DFT results

formula; space group; case; functional; result
triclinic Mg10LaPd2; P-1; neutral magnesium vacancy (V_Mg) (8-fold site), 26-atom supercell; AM05; density of states within about 0.4 eV of the Fermi level 0.508 states/eV per atom
LiRuO3; Pnma; -; HSEsol; calculated band gap 0.0 eV